First-principles data

## α-cristobalite SiO2(101) surface with 4.9 single silanol groups per nm², S atom (in C2H7HfO2S; bonded to H and Hf; accepting an H bond from O) of the adsorbed product of the step O-Hf(OMe)3* + H2S → O-Hf(OMe)2(SH)* + MeOH (earlier: Hf(OMe)4 monomer binds at O-H and loses OMe as MeOH), coverage 0.61 per nm²
r2SCAN ΔSCF on r2SCAN+rVV10 geometries results
remark: its lab check passed, but had no case like this; the product may have lower forms
sulfur 2p3/2 ionisation energy referred to the adsorbate-free surface's vacuum level after calibration against a single measured line: 168.00 eV

## fluorinated monoclinic HfO2(001), with 7.6 bridging F per nm², recoil ejection of Hf from the surface, kick along the outward normal to the Hf atom, which has 4 Hf-O and 2 Hf-F bonds to the surface and lies 1.13 Å below the highest atom, 1.06 nm² cell at 0 K
r²SCAN results
remark: not checked against measurements
E_removal (neutral Hf to infinite separation, unrelaxed): 25.41 eV

## amorphous In-Ga-Zn-O (In:Ga:Zn = 1:3:6), O atom (bonded to 1 Ga and 3 Zn; 3.24 Å from the defect) at interstitial H (charge -1; as a hydroxyl; nearest metals Zn at 2.4 Å, Zn at 2.5 Å, Zn at 2.6 Å, Ga at 2.6 Å and Zn at 3.0 Å)
LAK on r2SCAN geometries results
remark: such values missed their lab check; a learned potential made the glass; metals trap two of the electrons, and in HSE06 such forms are almost never as stable as charge +1; includes a lasting rearrangement of the glass; the sign means little, as η is near 1
¹⁷O C_Q: 2.07 MHz

## amorphous In-Ga-Zn-O (In:Ga:Zn = 1:1:2), In atom (neighbours O at 2.09, 2.14, 2.15, 2.24 and 2.27 Å; nearest metal Zn at 2.83 Å; 2.19 Å from the defect) at an O vacancy (charge +1; the missing O was bonded to 1 In, 1 Ga and 2 Zn; nearest metals Zn at 1.8 Å, Ga at 1.9 Å, In at 2.2 Å, Zn at 2.4 Å and In at 3.4 Å)
LAK on r2SCAN geometries results
remark: not checked against measurements; a learned potential made the glass; it may ionize in a larger cell; the isotropic part lacks core polarization; this form is never the stable one in HSE06
¹¹⁵In isotropic hyperfine coupling constant: 131 MHz
¹¹⁵In A-tensor principal value (smallest by absolute value): 111 MHz
¹¹⁵In hyperfine interaction along the principal axis of second-strongest coupling: 113 MHz
¹¹⁵In hyperfine interaction along the principal axis of strongest coupling: 167 MHz

## Pb2ZrTiO6 (space group R3m), Mo on Zr's site
HSE results
zero-phonon line for hole capture in charge state +1: 2.28 eV
lattice reorganization energy λ (h⁺ capture, initial q = +1): 1.12 eV
mean phonon energy of the q → q + 1 hole-capture transition with q = +1: 68 meV
classical barrier height E_b for nonradiative h⁺ capture at q = +1: 0.29 eV
E_em (radiative h⁺ capture, initial charge +1): 1.15 eV
300 K emission peak width (FWHM) for capture of a VBM hole by the +1 charge state: 0.70 eV

## amorphous In-Ga-Zn-O (In:Ga:Zn = 1:3:2), O atom (neighbours Ga at 1.82 Å (which has 4 O), Zn at 1.94 Å (4 O), Zn at 1.98 Å (4 O); 2.89 Å from the defect) at an O vacancy (charge +2; the missing O was bonded to 3 Ga; nearest metals Ga at 2.3 Å, Ga at 2.6 Å, Ga at 2.8 Å, Ga at 2.8 Å and Zn at 2.9 Å), 1 eV broadening, energy scale calibrated to ZnO's measured peak
r2SCAN with a full core hole results
remark: not checked against measurements; a learned potential made the glass
cross section at the 1st of 2 maxima in the O K-edge NEXAFS spectrum: 1.28 Mb
peak absorption cross section at the oxygen K edge (2nd peak out of 2): 0.48 Mb

## Ta2Be17 (space group R-3m), r2SCAN structure
PBEsol + Boltzmann transport with a constant mean free path results
remark: not checked against measurements
transverse orbital magnetoresistance Δρ/ρ at Bλ = 100 T nm (averaged over three axes): 1.7 %
transverse orbital magnetoresistance Δρ/ρ at Bλ = 1000 T nm (averaged over three axes): 44 %
relative resistivity change from orbital motion in a longitudinal magnetic field, averaged over three axes at Bℓ = 100 T nm: 1.1 %
relative resistivity change from orbital motion in a longitudinal magnetic field, averaged over three axes at Bℓ = 1000 T nm: 35 %

## CF3COOH on unpassivated TiN(100), coverage 0.86 per nm², reacted: split into C2O2F3 (on Ti) and H (on N), 1 O-H bond opened
r2SCAN+rVV10 results
remark: this method missed its lab check; other products may be lower
adsorption energy of the reacted state relative to the gas-phase molecule (negative if exothermic): -2.10 eV

## H_i near the SiO2/Si0.75Ge0.25(001) interface, Si0.75Ge0.25 strained to Si, 1.9 Å into the amorphous SiO2 from interface 2, bonded to 1 O at charge +1, bonded to 1 Si at charge -1
HISS results
remark: one site in one model; a lower state of another sort isn't counted; its depth differs with its charge; the same calculation in HSE06 missed its lab check
ε(+1/-1) − E_VBM, Si0.75Ge0.25: 0.83 eV

## single water molecule incorporated molecularly or as two hydroxyl groups in amorphous InGaZnO4 with a low density of 5.53 g cm⁻³, at a site beside a void where it rests at charge 0 as two hydroxyls, with O bonded to Ga at 1.97 Å, In at 2.15 Å, and O bonded to Ga at 1.93 Å, In at 2.16 Å
HSE06 (relaxed in HSE06) results
remark: a learned potential made the glass; not checked against measurements, and a related check on crystals missed; one site in one model
energy of two hydroxyls relative to the intact molecule: -0.02 eV

## Al(CH3CH(CH2)CH3)3 adsorbed on Al/Co-terminated CoAl(110)
rev-vdW-DF2 results
remark: this method missed its lab check on binding energies; some starts fell apart, so it may be short-lived
adsorption free energy in the harmonic approximation at 200 °C and 10 Pa: -0.42 eV
adsorption free energy in the harmonic approximation at 300 °C and 10 Pa: -0.11 eV
adsorption free energy in the harmonic approximation at 400 °C and 10 Pa: 0.20 eV

## clean Si(001)-2×1 with one As atom just underneath the site, reaction SiH3CH3(g) → SiH2CH3* + H* (dissociative adsorption) at the two atoms of one dimer (bare Si and bare Si), 2.36 nm² cell
r2SCAN+rVV10 results
ZPE correction to the transition state energy, referenced to the separated reactants: 0.01 eV
ZPE correction to the reaction energy, separated reactants → product: 0.05 eV

## rutile O2Ti (space group #136), vacant oxygen site, charge +1, spin 1/2, about Cs symmetry, nucleus: O with 3 Ti at 1.87 to 2.00 Å, 2.0 Å from the atom with the most spin
HSE results
remark: the defect's images may have set the spin's place; its structure isn't quite that of the measured centre
¹⁷O HFC principal value A_ii (lowest in magnitude): 0.48 MHz
principal component of A(¹⁷O) with the second-largest magnitude: 8.92 MHz
¹⁷O A-tensor eigenvalue of largest magnitude: 11.9 MHz
core contribution to the ¹⁷O Fermi contact term: -1.58 MHz

## C (space group Fd-3m), interstitial Co, charge -1
r²SCAN results
Co–C interatomic distance (3 closest C neighbours): 1.74 Å
spring constant along the Co–C axis for each of the 3 nearest C atoms: 25.2 eV/Å²
interatomic distance r between Co and its 4th–6th closest C atoms: 1.79 Å
Co–C stretching force constant for the 4th to 6th nearest C atoms: 20.2 eV/Å²
Co–C distance (7th nearest C atom): 1.99 Å
bond-stretching force constant k between Co and its 7th closest C atom: 11.2 eV/Å²

## gaseous Zn(Et)2, from the crystal with space group I41md, 2 formula units per primitive cell
rev-vdW-DF2 results
dipole moment μ: 0.17 D
mean Zn-C bond length: 1.950 Å

## the gas-phase reaction Sb(NMe2)3 → SbH(NMe2)2 + MeN=CH2
ωB97M(2)//PBE0-D3(BJ) results
remark: not checked against measurements
enthalpy of activation at 298 K (one step): 248.8 kJ/mol